Simulation summary

formula & case & theory & remark & surface stress along the cell's 5.23 Å edge (positive if tensile) [N/m] & surface stress perpendicular to the cell's 5.23 Å edge (positive if tensile) [N/m] & magnitude of the shear surface stress along the cell's 5.23 Å edge [N/m] \\
\hline
a free-standing (-101) film of 8 cation layers cut from monoclinic (P21/c) ZrO2 & 1×2 cell, bare & r2SCAN+rVV10 & not checked against measurements & -3.53 & 1.67 & 0.00 \\